{"compound": "isolated slab with 8 metal-atom layers built from bulk Fm-3m ZrO2 in the (110) orientation", "system": "with 3 H2O taken up on each face per 36 Å² cell", "method": "r²SCAN on r²SCAN+rVV10 geometries", "remark": "not checked against measurements; the film left that phase as it relaxed, and what it became depends on the search; some molecules are loosely bound and turn easily; sensitive to the arrangement of H", "absolute electrostatic potential energy difference between the vacuum regions on either side of the slab [eV]": 1.26}
{"compound": "substrate-free Hf0.5Zr0.5O2 film 12 cation layers thick, cut parallel to the (100) plane of the tetragonal P42/nmc crystal", "system": "indexed on a 3.6 × 3.6 × 5.2 Å cell, Hf and Zr in alternate planes, bare", "method": "r²SCAN+rVV10", "remark": "not checked against measurements", "absolute electrostatic potential energy difference between the vacuum regions on either side of the slab [eV]": 0.01}